HSE06+D3 predicts that C4H4O2 (P21) has an average electron effective mass of 1.78 m_e.

r2SCAN+rVV10+SOC predicts that C4H6N2S2Sn (Pmmn) (at 3 GPa) has an average electron effective mass of 0.86 m_e.

DFT-r2SCAN predicts that orthorhombic YAuSnS3 (Cmcm, No. 63) (remark: doubtful) has an average electron effective mass of 0.46 m_e.

SG4 predicts that rhombohedral Pb3Nb2O8 (R-3m, No. 166) has an average electron effective mass of 1.45 m_e.

HSE06+D3(BJ) predicts that C5H16N2O10P2 (P-1) (at 2 GPa) (remark: doubtful) has an average electron effective mass of 7.87 m_e.

HLE16 gives triclinic C16H11N3 (P-1, No. 2) (under an applied pressure of 1 GPa) (remark: doubtful) an average electron effective mass of 9.28 m_e.

DFT (LDA) gives monoclinic Si2HCl5 (P2_1/c, No. 14) (under uniaxial strain of +3.6% in the [001] direction) an average electron effective mass of 2.34 m_e.

DFT-r2SCAN predicts that orthorhombic Cs2AuSb (Cmcm, No. 63) (remark: doubtful) has an average electron effective mass of 0.61 m_e.

r2SCAN+D3(BJ) gives rhombohedral CaTiCl6 (R-3m, No. 166) (remark: doubtful: it relaxed to a cell whose proportions differ from the given one's by over 8%) an average electron effective mass of 2.91 m_e.

DFT-r2SCAN gives tetragonal MgSn3O4 (I4mm, No. 107) an average electron effective mass of 0.33 m_e.

mBJ predicts that monoclinic AgZnGaS3 (Cm, No. 8) ((001) in-plane biaxial strain of +2%, no out-of-plane cell relaxation) has an average electron effective mass of 0.28 m_e.

GLLB-SC gives monoclinic BaSCl (C2/m, No. 12) an average electron effective mass of 1.04 m_e.

DFT-r2SCAN predicts that orthorhombic ordered MgSe0.125Te0.875 (Pmm2, No. 25) has an average electron effective mass of 0.23 m_e.

DFT-r2SCAN gives InAl6P2As5 (Imm2) (remark: doubtful) an average electron effective mass of 0.37 m_e.

OFR2 predicts that tetragonal Cu2HgSiS4 (I-42m, No. 121) (under an applied pressure of 8 GPa) has an average electron effective mass of 0.18 m_e.

DFT-HSE06 gives tetragonal YbH4N2 (I4_1/amd, No. 141) an average electron effective mass of 0.42 m_e.